{"formula": "bismuth at the [1-10] tilt Σ3 (112) symmetric coincidence-site-lattice grain boundary in BCC Mo", "case": "substitutional at the most compressed Mo site, one solute per 0.73 nm²", "xc": "r2SCAN", "remark": "this method missed its lab check", "energy change on moving the solute from a substitutional site in bulk Mo to the segregation site [eV]": -0.09}